{"formula": "NaEuAg2Cu2Ge4", "sg": "C222", "xc": "r²SCAN", "bulk elastic modulus [GPa]": 74}
{"formula": "Hg5ZnS2Te4", "sg": "P3m1", "case": "on the lattice of Cd5ZnS2Te4", "xc": "GGA-PBEsol", "bulk elastic modulus [GPa]": 51}
{"formula": "RbIrS₂", "sg": "P6₃/mmc", "xc": "r²SCAN", "bulk elastic modulus [GPa]": 77}
{"formula": "ZrMn₂Al₅", "sg": "I4/mmm", "xc": "PET-OMat-S (machine-learned potential)", "bulk elastic modulus [GPa]": 110}
{"formula": "Rh₄NiSi₂", "sg": "R3̄m", "xc": "MACE-MPA-0 (machine-learned potential)", "bulk elastic modulus [GPa]": 221}
{"formula": "FeCo2Pt5Ni2", "sg": "P2/m", "xc": "EAM (force field)", "bulk elastic modulus [GPa]": 221}
{"formula": "As₂SeTe₂", "sg": "R3̄m", "case": "in the unit cell of Sc₂SeTe₂", "xc": "rVV10", "bulk elastic modulus [GPa]": 35}
{"formula": "LiAl₂NbO₆", "sg": "R3", "xc": "MACE-MPA-0 (machine-learned potential)", "bulk elastic modulus [GPa]": 139}
{"formula": "LaOsSbO₆", "sg": "P312", "xc": "CHGNet 0.3.0 (machine-learned potential)", "bulk elastic modulus [GPa]": 93}
{"formula": "BaSrTi₂O₆ (BST50)", "sg": "R3m", "xc": "GGA-PBEsol", "bulk elastic modulus [GPa]": 138}
{"formula": "LiSc₄Co₂", "sg": "R3̄m", "case": "in the unit cell of LiSc₄Ir₂", "xc": "PET-OMat-S (machine-learned potential)", "bulk elastic modulus [GPa]": 56}
{"formula": "K₂CdPb", "sg": "Cmcm", "xc": "PET-MAD-S 1.6 (machine-learned potential)", "bulk elastic modulus [GPa]": 11}
{"formula": "RbNaRhF₆", "sg": "P312", "xc": "r²SCAN", "bulk elastic modulus [GPa]": 25}
{"formula": "Sc4PSe3", "sg": "I4/mmm", "case": "on the lattice of Sc4AsSe3", "xc": "r²SCAN", "bulk elastic modulus [GPa]": 81}
{"formula": "SrCoGaO₆", "sg": "P3̄1c", "xc": "PET-OMat-S (machine-learned potential)", "bulk elastic modulus [GPa]": 85}
{"formula": "Cu₂HgSnSe₂Te₂", "sg": "P1", "case": "P1 ordering, 50% unlike pairs", "xc": "PET-OMAD-S (machine-learned potential)", "bulk elastic modulus [GPa]": 49}